Calculated properties

1. ordered Ge1.5Si1.5N4 [R3]: DFT-LDA mean electron effective mass 0.41 electron masses
2. ordered Bi2PTe2.5Se0.5 [P3m1]: GGA-PBE calculated band gap 0.00 eV
3. HfSi5C6 [P3m1]: SevenNet-l3i5+D3(BJ) (machine-learned potential) shear modulus (Hill average) 74.37 GPa, Young's modulus (Hill average) 197.9 GPa, elastic constant C11 346.1 GPa, elastic constant C12 125.7 GPa, elastic constant C13 96.53 GPa, elastic constant C33 428.6 GPa
4. Pt2Te3 [R-3m], +1.2% uniaxial strain along [0001]: PBE+D3(BJ) calculated band gap 0.00 eV